Compound, Space group, Case, Theory, Remark, Binding energy Eb (positive values indicate an attractive interaction) [eV]
Ru (ruthenium), #194, "Cl–Cl complex, with each Cl sitting off-centre in its own Ru vacancy,, 96-site supercell, 2.75 Å apart on lattice sites 2.65 Å apart, no shared host neighbours, each Cl beside 4 Ru", RPBE on rescaled r²SCAN geometries, the same calculation in r2SCAN missed its lab check on indium's pairs in Cu and Ag; may include binding to the vacancy beside Cl, 0.961